First-principles data

TiN(111), with a full layer of O in the places of the next N, surface Ti atom (bonded to 6 N; 3.4 Å below the surface's top heavy atom; one of 12 alike) / RPBE ΔSCF on r2SCAN+rVV10 geometries (remark: its lab check passed, but had no case like this; an idealized termination; its calibration, in a metal, may not carry over) / Fermi-referenced Ti 2p3/2 XPS binding energy calibrated to a single measured peak: 454.68 eV